We ran TASK on a sheet of VPO5 [P4/nmm] (1 layer) and found that its E_vac − E_VBM is 8.08 eV.
When Sc_Ti in TiFe4In [F-43m] (1 in every 4 substituted) is calculated with DFT (PBEsol) (remark: doubtful), the DOS within ~0.4 eV of E_F is 0.800 states/eV per atom, the electron spin polarization in an energy window around E_F is -5.60 %, the net magnetic moment of the simulation cell (spin only) is 24.09 μ_B and the largest single-site spin moment (m_max) is 1.732 μ_B.
We ran EAM (force field) on Fe3Co2Ni5 [P3m1] and found that its K_0 is 151 GPa.
When Pb_In (next to 1 As and 3 Sb) in ordered In0.5Al0.5As0.5Sb0.5 [P3m1] (1 in every 8 substituted) is calculated with BEEF-vdW, the substitutional energy is 1.00 eV.
When N_O (next to 2 Cu) in Ba2CuO3 [Immm] (6.67% N doping) is calculated with r2SCAN meta-GGA, the DOS within ~0.4 eV of E_F is 0.171 states/eV per atom.
When NbWV2S8 [Imm2] is calculated with DFT-LDA, the DOS within ~0.4 eV of E_F is 0.554 states/eV per atom, the electron spin polarization in an energy window around E_F is -7.00 % and the largest single-site spin moment (m_max) is 0.654 μ_B.
When neutral Vac_Al (site 3 of 6) in GaAl6PAs6 [R3m] (42-atom supercell, elemental reference states) is calculated with DFT (PBEsol), the ΔE_f is 3.91 eV.
When S_O (site 1 of 2) in trirutile ZnTa2O6 (4.17% S doping) is calculated with HSE06 hybrid DFT, the unit cell dimension a is 4.775 Å, the cell length c is 9.337 Å, the average bond length at the dopant site (3 nearest neighbors) is 2.351 Å and the change in cell volume per atom is 2.923 %.
We ran HSE06 hybrid DFT on the (110) surface of HfAuCuIn [F-43m] (6.9 Å film) and found that its DOS within ~0.2 eV of E_F is 0.540 states/eV per atom.
We ran DFT (PBEsol) on Fe2Ir3Zn [P4/mmm] and found that its volume is 12.8 Å3/atom.
We ran SevenNet-0 (machine-learned potential) on neutral Vac_Rh in SrMgRh2Ge2 [P4mm] (24-atom supercell, elemental reference states) and found that its ΔE_f is 1.80 eV.
We ran r2SCAN meta-GGA on the (010) surface plane of ordered Ga0.5Al0.5As0.5Sb0.5 [Cm] (film 10.6 angstroms in thickness) and found that its mean nearest-neighbor separation is 2.597 Å, its film thickness (nucleus to nucleus) is 8.797 Å and its shortest nearest-neighbor distance is 2.531 Å.